First-principles data

Within PBEsol, the neutral point defect V_Zn (site 2 of 2) in Zn2BeMgTe4 [No. 156] (supercell of 32 atoms) is found to have a computed max. energy gap near EF of 1.631 eV and a computed occupied-unoccupied gap of 0.000 eV.

SnGe2SiSe4S4 [P2] was studied in PET-OMat-S (machine-learned potential), where its G_VRH equals 12.02 GPa, its Young's modulus (Voigt–Reuss–Hill average) equals 28.55 GPa, its Γ-point frequency of the computational cell's topmost phonon branch equals 497.2 cm^-1, its SnGe2SiSe8–SnGe2SiS8 mixing energy (P2 endmembers as reference) equals 4.376 meV atom⁻¹, its VRH Poisson's ratio equals 0.187 and its longitudinal sound velocity vl (polycrystalline) equals 2.955 km s⁻¹.